{"formula": "CsSbSTe", "sg": "R3m", "xc": "r2SCAN+SOC", "formation energy from the elements [eV/atom]": -0.67}
{"formula": "PdAuSn", "sg": "F-43m", "xc": "r2SCAN", "formation energy from the elements [eV/atom]": -0.12}
{"formula": "LaYO4", "sg": "Cm", "xc": "r2SCAN", "formation energy from the elements [eV/atom]": -3.17}
{"formula": "WP (tungsten phosphide)", "sg": "P-6m2", "xc": "rSCAN", "remark": "doubtful: it includes the strain energy of another functional's geometry", "formation energy from the elements [eV/atom]": -0.45}
{"formula": "KLi2P", "sg": "R-3m", "xc": "LDA", "remark": "doubtful: it includes the strain energy of another functional's geometry", "formation energy from the elements [eV/atom]": -0.59}
{"formula": "In3BP3Sb", "sg": "Amm2", "xc": "PBEsol", "formation energy from the elements [eV/atom]": -0.01}
{"formula": "HfTi4Se10", "sg": "P-3m1", "xc": "PBEsol", "remark": "doubtful: it includes the strain energy of another functional's geometry", "formation energy from the elements [eV/atom]": -1.16}
{"formula": "beta-Mg3As2", "sg": "P-3m1", "xc": "BEEF-vdW", "formation energy from the elements [eV/atom]": -0.59, "experimental value": "Mg3As2 (phase not stated): formation enthalpy -440 kJ/mol, or -0.91 eV/atom (298 K, Knudsen effusion mass spectrometry)"}